First-principles data

compound & space group & case & method & result \\
\hline
Cs2CaBr3Cl & Immm & - & r2SCAN+rVV10 shifted to the HSE06 gap & lowest photon energy with direct absorption coefficient α_dir ≥ 1 μm⁻¹ 5.91 eV; theoretical absorption onset relative to the band gap 0.10 eV; lowest photon energy with direct absorption coefficient α_dir ≥ 10 μm⁻¹ 6.48 eV; coefficient of direct absorption for 589 nm light 0.00 per μm; ideal solar conversion efficiency of a 0.5 micron thick PV cell without phonon-assisted absorption 0.0 % \\
Zr4SnSbN2 & P-6m2 & 119Sn Mössbauer spectrum & r2SCAN & Sn isomer shift relative to CaSnO3 or SnO2 2.03 mm/s; tin quadrupole splitting Δ 2.28 mm/s; electric field gradient V_zz at Sn -27.5 ×10²¹ V/m²; Sn quadrupolar asymmetry parameter η_Q 0.00 \\
BeSn2F6 & C2/c & - & r2SCAN+rVV10 & conduction-band effective mass 4° off the bc-plane normal 0.93 m0; m_e*[010] 0.99 m0; electron mass 4° off the c-axis 2.7 m0 \\
Zr3SiC2 & P63/mmc & - & r2SCAN & R at λ = 450 nm 46 %; R at λ = 550 nm 53 %; R at λ = 633 nm 52 %; R at λ = 650 nm 53 % \\